r²SCAN ΔSCF on r²SCAN+rVV10 geometries predicts that a surface Pt atom (bonded to 9 Pt, and to Cl of the adsorbate; 1.2 Å below the adsorbate-free surface's top heavy atom) beside reacted SiMe3Cl (split into C3H9Si (on O) and Cl (on Pt)) on (2×2) phase of fcc-site O on Pt(111) at 1/4 ML coverage (coverage 0.94 per nm²) (remark: its lab check passed, but had no case like this; other products may be lower) has a Pt 4f7/2 core-level binding energy relative to EF (calibrated against one experimental peak) of 71.26 eV, a Pt 4f7/2 chemical shift referenced to the substrate's own Pt 4f7/2 line of 0.19 eV, an initial-state component of the Pt 4f7/2 binding energy shift with respect to the substrate line of 0.04 eV and a ΔBE_final(Pt 4f7/2) vs. substrate peak of 0.15 eV.